First-principles data

| compound | space group | case | functional | remark | result |
|---|---|---|---|---|---|
| GaN(112̄0), otherwise clean | - | reaction H2O(g) + Cl* → OH* + HCl(g) (exchange with a surface group; the molecule's H atom bonds to the surface group's Cl atom, and the rest of the molecule stays on the surface) at a surface Ga atom, a neighbouring N is H-terminated, 1.14 nm² supercell | r2SCAN+rVV10 | its k-points omit Γ, so the gap may be too wide | vacuum-aligned highest occupied eigenvalue of the initial slab -6.31 eV; slab ε_LUMO referenced to the vacuum level (before reaction) -3.51 eV; position of the slab's highest filled level on the vacuum scale following the reaction and release of any volatile product -6.08 eV; slab LUMO energy relative to vacuum after the reaction step (any gaseous product removed) -3.36 eV |
| BH₃ on a distorted clean cubic TaN(100) surface | - | adsorbed without dissociation, 0.65/nm² | RPBE | the same calculation in r2SCAN+rVV10 missed its lab check; the thin slab distorts; counts from the monomer, though the vapour can be largely dimers; the surface is metastable, as it has a lower form | adsorption energy, negative when adsorption is favourable -2.11 eV |
| ZnTe (F-43m) with 6.25% of the Zn atoms replaced by Cu (1.1×10²¹ cm⁻³) | - | periodically repeated neutral impurity, at the pure host's r2SCAN+rVV10 lattice constants, SOC not included | LAK on r2SCAN geometries | the same calculation in HSE06 missed its lab check; the mass is rough, as the band is strongly mixed | hole effective mass from the plasma frequency 0.587 m₀; Drude plasma frequency 1.62 eV |
| vacancy-compensated, anion-doped Pca2₁ ZrO₂ with N on 3.12% of anion sites and 1.56% of O sites empty | - | (001) orientation, +2% equibiaxial strain, Zr₃₂O₆₁N₂ simulation cell, homogeneous P reversal via Pbcm, O traversing the metal-ion planes | r2SCAN+rVV10 | this method missed its lab check; real films switch at far lower fields | forward-switching intrinsic Ec, from the steepest gradient of the energy–polarization path 15.1 MV/cm; ideal coercive field from the steepest point of the switching energy profile, backward 14.1 MV/cm |
| zinc-blende phase of Al₀.₆₇Sc₀.₃₃N in which zinc substitutes for 8.33% of the cations and oxygen for 8.33% of the anions | - | zero stress, one Al₂₈Sc₁₆Zn₄N₄₄O₄ special quasirandom structure (SQS) | HSE06 on r2SCAN+rVV10 geometries | not checked against measurements | valence band edge relative to the wurtzite VBM, with levels aligned at the anions -0.10 eV; LUMO level relative to the wurtzite phase's LUMO, aligned at the anions -0.51 eV |
| m-ZrO₂ | - | O–Nb complex (Oᵢ–Nb_Zr), charge -2, spin 1/2, about C1 symmetry, nucleus: O with 3 Zr at 2.15 to 2.25 Å and 1 Nb at 2.33 Å, 2.33 Å from the atom with the most spin | r2SCAN on HSE06 geometries | - | CQ(¹⁷O) -0.74 MHz; atomic spin population (Voronoi partitioning) 0.022 electrons |
| Ir | Fm3̄m, #225 | cleavage along a (111) plane doped with Cd at Ir sites, Cd coverage 3.91 atoms nm⁻² or 1 per 4 primitive 1×1 cells, no net cell charge, cleavage through a 2.22 Å interlayer gap | r2SCAN | - | energy per unit area to pull the two half-crystals rigidly apart by 0.25 Å 0.492 J/m²; energy per unit area to pull the two half-crystals rigidly apart by 0.45 Å 1.208 J/m²; energy per unit area to pull the two half-crystals rigidly apart by 0.65 Å 1.932 J/m²; energy per unit area to pull the two half-crystals rigidly apart by 0.9 Å 2.703 J/m²; energy per unit area to pull the two half-crystals rigidly apart by 1.4 Å 3.709 J/m²; energy per unit area to pull the two half-crystals rigidly apart by 2.2 Å 4.364 J/m² |
| (0001) face of wurtzite-structure ZnO after hydroxylation, carrying 5.6 OH bridges per nm² | - | C atom (in C5H13InNO; bonded to 2 H and 2 C) of the adsorbed product of the step O-InMe(dmp)* + H2O → O-In(OH)(dmp)* + CH4 (earlier: InMe2(dmp) binds at O-H and loses Me as CH4; dmp = 3-dimethylaminopropyl), adsorbed at an areal density of 0.92/nm² | PBEsol ΔSCF on r2SCAN+rVV10 geometries | not checked against measurements; the slab has an unscreened polarization field; the product may have lower forms | core-level C 1s binding-energy shift (relative to C bonded to 2 H and 2 C in gaseous InMe2(dmp)) -1.64 eV |
| single O₂ molecule in an interstitial position in amorphous 3:1 In-Ga oxide | - | at a site beside a void where it rests at charge 0 as a triplet O₂ molecule, with O–In bonds of 2.36 Å and 2.50 Å | r2SCAN | a learned potential made the glass; not checked against measurements, and a related check on crystals missed; one site in one model; includes a lasting rearrangement of the glass | (-/2-) charge transition level below the CBM 0.23 eV |
| clean GaAs(001)-β2(2×4) | - | reaction Si2H6(g) → SiH3* + SiH3* (dissociative adsorption) at the two atoms of one dimer (bare As and bare As), the dimer is a top one, 2.55 nm² cell | transition-state theory on rev-vdW-DF2//r2SCAN+rVV10 | r2SCAN+rVV10 missed its lab check on barriers | log₁₀ of the rate of crossing the barrier from the gas, per free site, in s⁻¹, at p = 1 Torr and T = 400 °C -9.1; log₁₀ of the rate of crossing the barrier from the gas, per free site, in s⁻¹, at p = 1 Torr and T = 550 °C -7.0; log₁₀ of the rate of crossing the barrier from the gas, per free site, in s⁻¹, at p = 1 Torr and T = 700 °C -5.5; log10[k(400 °C)/s⁻¹], starting from the adsorbed state -2.0; log10[k(550 °C)/s⁻¹], starting from the adsorbed state 0.6; log10[k(700 °C)/s⁻¹], starting from the adsorbed state 2.4 |
| the reaction ScCp2Cl* + H* → ScCpCl* + CpH* on Al/Sc-terminated Al3Sc(111) precovered with 10.3 H per nm² | - | 2.03 nm² cell | harmonic transition-state theory on rev-vdW-DF2 | this method missed its lab check on clean surfaces' barriers; only an estimate, as no saddle converged; may be too fast, as any rise to the separated fragments isn't counted | common logarithm of the rate constant of the forward reaction in s⁻¹ per site, at 200 °C and unit coverages -2.9; common logarithm of the rate constant of the forward reaction in s⁻¹ per site, at 300 °C and unit coverages -0.2; common logarithm of the rate constant of the forward reaction in s⁻¹ per site, at 400 °C and unit coverages 1.7 |
| (101)-oriented alpha-cristobalite SiO₂ with 4.9 Q3 Si-OH surface sites per nm² | - | band of the O-H stretch of hydrogen-bonded OH bonded to Si (one mode per cell) at the reacting site before the step Y-O-H* + HfCl4 → Y-O-HfCl3* + HCl (earlier: YCp3 binds at O-H and loses Cp as CpH, then H2O replaces the grafted group's Cp with OH, releasing CpH (twice)), cell area 1.6 nm² | r2SCAN+rVV10 | not checked against measurements; one OH had gained or lost an atom beforehand, which the equation doesn't show; noisy force constants | integrated IR absorption intensity per cell, polarised along the surface normal 130 km/mol |